We ran r²SCAN on SrGa2GeN4 in Cmc21 and found that its computed minimum direct energy gap is 1.51 eV.